First-principles data

compound  space group  system  functional  remark  result
cubic AuCTi3  Pm-3m, #221  Si-on-C substitution, substituted fraction x = 1/8  HISS  doubtful  density of states within about 0.4 eV of the Fermi level 0.267 states/eV per atom
chalcopyrite CdSb2Si  -  -  GGA-PBEsol  -  volume 29.7 Å³/atom
monoclinic C2N3Ti8(110) surface  C2/m, #12  slab thickness = 10.2 Å  HSE  -  work function 3.25 eV
hexagonal InKO2  P63/mmc, #194  -  HISS  -  computed smallest direct gap 4.717 eV